DFT results

1. the reaction MoHCp2* → MoH(Cp)* + (Cp)* on Si-terminated hexagonal MoSi2(10-11): harmonic transition-state theory on RPBE//rev-vdW-DF2 (remark: a stray imaginary mode, so a lower structure may lie near; the surface itself rearranges; no saddle was found on the path) common logarithm of the rate constant of the back reaction in s⁻¹ per site, at 300 °C and unit coverages -0.2
2. bond scission of adsorbed SiH2Cl2 that gives SiH2Cl* and Cl* on ruthenium (0001): harmonic transition-state theory on rev-vdW-DF2 (remark: this method missed its lab check on barriers; it probably has a faster way to split; no saddle was found on the path; a reactant or product has no intact minimum) common logarithm of the rate constant of the back reaction in s⁻¹ per site, at 300 °C and unit coverages -13.7
3. SiBr(ads) → Br(ads) + Si(ads) on Mo(110) with 14.3 Si atoms per nm² preadsorbed, in-plane cell area 1.12 nm²: harmonic transition-state theory on RPBE//rev-vdW-DF2 (remark: the surface itself rearranges; the layer rearranges into a higher form than its reference, and a lower one may exist; a lower path, on which other bonds change too, may exist) common logarithm of the rate constant of the back reaction in s⁻¹ per site, at 300 °C and unit coverages 5.5
4. decomposition of *CCCCC to *CCCC and *C over CsCl-type RuSi(110) with mixed Ru/Si termination: harmonic transition-state theory on RPBE//rev-vdW-DF2 (remark: the surface itself rearranges) common logarithm of the rate constant of the back reaction in s⁻¹ per site, at 300 °C and unit coverages 1.6
5. the reaction SiCl3N(CH3)2* → SiCl2N(CH3)2* + Cl* on Si-terminated Mo3Si(110): harmonic transition-state theory on r2SCAN+rVV10//rev-vdW-DF2 (remark: the same calculation in rev-vdW-DF2 missed its lab check on barriers) common logarithm of the rate constant of the back reaction in s⁻¹ per site, at 300 °C and unit coverages -1.0, reactive sticking coefficient at 300 °C (log10) -3.5
6. TiBr4 + SiH3 → TiBr3 + SiH3Br reaction with all species adsorbed on Si-terminated TiSi2(111) in the C54 structure: harmonic transition-state theory on RPBE//rev-vdW-DF2 (remark: a pose with a barely broken bond is lower) common logarithm of the rate constant of the back reaction in s⁻¹ per site, at 300 °C and unit coverages 5.5
7. the reaction Al(C2H5)3F* → Al(C2H5)2F* + C2H5* on Al/Ir-terminated IrAl(110): harmonic transition-state theory on r2SCAN+rVV10//rev-vdW-DF2 (remark: the same calculation in rev-vdW-DF2 missed its lab check on barriers) common logarithm of the rate constant of the back reaction in s⁻¹ per site, at 300 °C and unit coverages 5.0
8. the reaction Ti(CH3)* + H* → Ti* + CH4* on N/Ti-terminated TiN(100): harmonic transition-state theory on r2SCAN+rVV10//rev-vdW-DF2 (remark: the same calculation in rev-vdW-DF2 missed its lab check on barriers; the saddle is only one stage's, and another may be higher; DFT didn't follow the whole path) common logarithm of the rate constant of the back reaction in s⁻¹ per site, at 300 °C and unit coverages 11.7
9. cyclo[CH(SiI2)CHCHCHCH](a) → cyclo[CH(SiI)CHCHCHCH](a) + I(a) step on a NbSi2(10-12) slab with Si termination: harmonic transition-state theory on RPBE//rev-vdW-DF2 common logarithm of the rate constant of the back reaction in s⁻¹ per site, at 300 °C and unit coverages 7.1
10. surface reaction SiH3N(C(CH3)(NCH3))(CH3)(ads) → Me-amd(ads) + SiH3(ads) on Ir(111), Me-amd: N,N'-dimethylacetamidinate: harmonic transition-state theory on rev-vdW-DF2 (remark: this method missed its lab check on barriers; it probably has a faster way to split; only an estimate, as no saddle converged; a reactant or product has no intact minimum) common logarithm of the rate constant of the back reaction in s⁻¹ per site, at 300 °C and unit coverages -6.3
11. the reaction O2* → 2 O* on N-terminated ε-TaN(10-11): harmonic transition-state theory on RPBE//rev-vdW-DF2 (remark: probably too high; it probably has a faster way to split; no saddle, as the path falls straight to the products; a reactant or product has no intact minimum) common logarithm of the rate constant of the back reaction in s⁻¹ per site, at 300 °C and unit coverages -26.2
12. conversion of adsorbed cyclic CCCHCHCH into adsorbed CCHCHCHC on NiSi2(111) with Si termination: harmonic transition-state theory on RPBE//rev-vdW-DF2 (remark: the surface itself rearranges) base-10 logarithm of the reverse reaction rate constant in s⁻¹ at 300 °C 2.2
13. cleavage of one Cl atom from adsorbed SiCl2 to form SiCl* and Cl* on the Sc/Si termination of ScSi(010) (axes chosen so that c < a < b): harmonic transition-state theory on r2SCAN+rVV10//rev-vdW-DF2 (remark: the same calculation in rev-vdW-DF2 missed its lab check on barriers; the program warned about an electronic state; a bond is so stretched that an adsorbate may be little more than its pieces; the barrier may be far too high, as the path may not begin at the reactant's lowest pose; only an estimate, as no saddle converged) common logarithm of the rate constant of the back reaction in s⁻¹ per site, at 300 °C and unit coverages -4.3
14. reaction Ta(CH3)4Cl* + H* → Ta(CH3)3Cl* + CH4* on Al-terminated Al3Ta(110): harmonic transition-state theory on optB88-vdW//rev-vdW-DF2 (remark: the same calculation in rev-vdW-DF2 missed its lab check on barriers; a lower path, on which other bonds change too, may exist) common logarithm of the rate constant of the back reaction in s⁻¹ per site, at 300 °C and unit coverages -7.6
15. the reaction ScCp3* → Sc(cyclo[CCHCHCHCH])Cp2* + H* on Al/Sc-terminated Al3Sc(111): harmonic transition-state theory on optB88-vdW//rev-vdW-DF2 (remark: the same calculation in rev-vdW-DF2 missed its lab check on barriers; the surface itself rearranges; a lower path, on which other bonds change too, may exist) common logarithm of the rate constant of the back reaction in s⁻¹ per site, at 300 °C and unit coverages -3.3
16. surface step SiHOC(CH3)(CHC(CH3)(O))* → SiOC(CH3)(CHC(CH3)(O))* + H* on the Rh(211) surface: harmonic transition-state theory on r2SCAN+rVV10//rev-vdW-DF2 (remark: the same calculation in rev-vdW-DF2 missed its lab check on barriers; the slab's lower magnetic state isn't used) common logarithm of the rate constant of the back reaction in s⁻¹ per site, at 300 °C and unit coverages 4.2
17. the reaction Br2* → 2 Br* on Si-terminated tetragonal WSi2(112): harmonic transition-state theory on rev-vdW-DF2 (remark: this method missed its lab check on barriers; no saddle, as the path falls straight to the products; a reactant or product has no intact minimum) common logarithm of the rate constant of the back reaction in s⁻¹ per site, at 300 °C and unit coverages -2.5
18. the reaction Si3H8* → SiH3SiHSiH3* + H* on Co/Si-terminated CoSi2(110): harmonic transition-state theory on RPBE//rev-vdW-DF2 (remark: an adsorbate has partly split; a lower path, on which other bonds change too, may exist; it probably has a faster way to split; only an estimate, as no saddle converged; a reactant or product has no intact minimum) common logarithm of the rate constant of the back reaction in s⁻¹ per site, at 300 °C and unit coverages 2.1
19. bond scission of adsorbed Al(CH3)Cl2 that gives Al(CH3)Cl* and Cl* on nickel (111): harmonic transition-state theory on RPBE//rev-vdW-DF2 common logarithm of the rate constant of the back reaction in s⁻¹ per site, at 300 °C and unit coverages 10.7, reactive sticking coefficient at 300 °C (log10) -0.5
20. reaction of adsorbed Ti(CH3)Cl3 with adsorbed AlH3 to give adsorbed Ti(CH3)Cl2 and adsorbed AlH3Cl on Al-terminated γ-TiAl(110): harmonic transition-state theory on r2SCAN+rVV10//rev-vdW-DF2 (remark: the same calculation in rev-vdW-DF2 missed its lab check on barriers; a bond is so stretched that an adsorbate may be little more than its pieces; the energy of spin polarization is rev-vdW-DF2's; the slab's lower magnetic state isn't used) common logarithm of the rate constant of the back reaction in s⁻¹ per site, at 300 °C and unit coverages 0.4
21. reaction NH3* + O* → NH2* + OH* on Si-terminated TaSi2(10-12): harmonic transition-state theory on r2SCAN+rVV10//rev-vdW-DF2 (remark: the same calculation in rev-vdW-DF2 missed its lab check on barriers; the barrier may be too low, as DFT didn't follow the whole path) common logarithm of the rate constant of the back reaction in s⁻¹ per site, at 300 °C and unit coverages 5.9
22. AlH2(CH3)* → AlH(CH3)* + H* on Al/Ni-terminated NiAl(110): harmonic transition-state theory on RPBE//rev-vdW-DF2 common logarithm of the rate constant of the back reaction in s⁻¹ per site, at 300 °C and unit coverages 10.1, reactive sticking coefficient at 300 °C (log10) 0.0
23. the reaction Al(N(CH3)2)2(iPr-amd)* → Al(N(CH3)2)2* + iPr-amd* on Al/Co-terminated CoAl(110), iPr-amd: N,N'-diisopropylacetamidinate: harmonic transition-state theory on RPBE//rev-vdW-DF2 common logarithm of the rate constant of the back reaction in s⁻¹ per site, at 300 °C and unit coverages 5.9, reactive sticking coefficient at 300 °C (log10) -22.3
24. step in which adsorbed RhF5 and adsorbed AlH3F react to give adsorbed RhHF5 and adsorbed AlH2F on Al/Rh-terminated RhAl(110): harmonic transition-state theory on RPBE//rev-vdW-DF2 (remark: the surface itself rearranges; only an estimate, as no saddle converged; further bonds break past the saddle) common logarithm of the rate constant of the back reaction in s⁻¹ per site, at 300 °C and unit coverages 9.4
25. reaction AlH(CH3)2Cl* + Cu* → AlH(CH3)Cl* + Cu(CH3)* on Al-terminated θ-CuAl2(001): harmonic transition-state theory on optB88-vdW//rev-vdW-DF2 (remark: the same calculation in rev-vdW-DF2 missed its lab check on barriers; further bonds break past the saddle) common logarithm of the rate constant of the back reaction in s⁻¹ per site, at 300 °C and unit coverages 3.9
26. SiCl3OC(CH3)(CHC(CH3)(O))* → acac* + SiCl3* on the Si-terminated PtSi(011) surface (b < a < c), acac: acetylacetonate: harmonic transition-state theory on rev-vdW-DF2 (remark: this method missed its lab check on barriers; only an estimate, as no saddle converged) common logarithm of the rate constant of the back reaction in s⁻¹ per site, at 300 °C and unit coverages -0.7, reactive sticking coefficient at 300 °C (log10) 0.0